Computed values

With r²SCAN, we obtain for B at the fcc Rh Σ7 (321)[-111] symmetric tilt GB (substituting for Rh 0.7 Å from the boundary plane, one solute atom per 0.81 nm²) (remark: this method missed its lab check) a segregation energy from an interstitial site in bulk Rh (negative if bound) of -0.10 eV.